{"formula": "(0001)-oriented rhombohedral Sb2SeCl surface", "sg": "R-3m, no. 166", "xc": "r²SCAN+rVV10", "work function [eV]": 4.5}
{"formula": "α-Ta5Si3", "sg": "I4/mcm", "case": "(101) surface", "xc": "r²SCAN", "work function [eV]": 4.1}
{"formula": "ZrAu", "sg": "Cmcm", "case": "(111) surface", "xc": "r²SCAN+rVV10", "work function [eV]": 4.0}
{"formula": "BaRh3Ga2", "sg": "P6/mmm", "case": "(10-10) surface", "xc": "r²SCAN", "work function [eV]": 2.4}
{"formula": "(11-20)-oriented rhombohedral Pd6Te surface", "sg": "R-3m, no. 166", "xc": "r²SCAN", "work function [eV]": 4.9}
{"formula": "Sc3SbSe2", "sg": "C2/c", "case": "(131) surface", "xc": "r²SCAN", "work function [eV]": 3.4}
{"formula": "(0001)-oriented trigonal Pt2Cu surface", "sg": "P-3m1, no. 164", "xc": "r²SCAN", "work function [eV]": 5.7}
{"formula": "(10-14)-oriented rhombohedral Ta5W2 surface", "sg": "R-3m, no. 166", "xc": "r²SCAN", "work function [eV]": 4.1}
{"formula": "Zr6Sn2O", "sg": "P4/mnc", "case": "(201) surface", "xc": "GGA-PBEsol", "work function [eV]": 3.8}
{"formula": "(20-25)-oriented rhombohedral MoB3 surface", "sg": "R-3m, no. 166", "xc": "r²SCAN", "work function [eV]": 4.9}
{"formula": "(10-12)-oriented hexagonal Sc4TaN5 surface", "sg": "P6_3/mmc, no. 194", "xc": "r²SCAN", "work function [eV]": 3.4}
{"formula": "(122)-oriented orthorhombic Zr12Tl3Sn surface", "sg": "Pmmm, no. 47", "xc": "r²SCAN", "work function [eV]": 3.6}
{"formula": "(30-31)-oriented hexagonal Pm3Er surface", "sg": "P6_3/mmc, no. 194", "xc": "r²SCAN", "work function [eV]": 3.0}
{"formula": "(001)-oriented tetragonal Ti2Mo surface", "sg": "I4/mmm, no. 139", "xc": "r²SCAN", "work function [eV]": 3.4}
{"formula": "cubic perovskite SrNbO3", "sg": "Pm-3m", "case": "(211) surface", "xc": "r²SCAN", "work function [eV]": 2.9}
{"formula": "Sc2CoAl8", "sg": "P4/mmm", "case": "(113) surface, no spin", "xc": "r²SCAN", "work function [eV]": 4.4}